Computed values

Formula & Space group & System & Method & Remark & Highest Γ-point phonon frequency [cm⁻¹] \\
\hline
orthorhombic WMo intermetallic & Cmmm, orthorhombic & +2% (100) biaxial strain, out-of-plane dimension fixed & PET-OMat-S (machine-learned potential) & without LO-TO splitting & 214 \\